Simulation summary

Formula, Symmetry, System, Method, γ_surf [J m-2]
Al3BO6, "Pnma, #62", (101) facet, DFT-r2SCAN, 1.67